First-principles data

tetragonal SrTiO3 [No. 140], O vacancy defect next to a Ti vacancy defect, charge -1, spin 1/2, on the O site with 4 Sr and 2 Ti at a mean 2.49 Å, about C1 symmetry, nucleus: Sr with 11 O at 2.49 to 2.92 Å, 2.49 Å from the atom with the most spin by HSE06 (remark: this charge is never the stable one; some of the distortion may be the host's own; the isotropic part lacks core polarization) => isotropic ⁸⁷Sr hyperfine coupling constant 3.27 MHz, dipolar hyperfine coupling constant T of ⁸⁷Sr (A∥ = a_iso + 2T) -0.28 MHz